Simulation summary

formula & space group & system & functional & electron affinity [eV] \\
\hline
Ge5Si & Imm2 & (010) surface, 18.2 Å film, hydrogen-capped & LDA & 3.72 \\
silver copper sulfide & Cmcm, #63 & (100) slab, 3.9 Å thick layer & GGA-PBEsol & 3.05 \\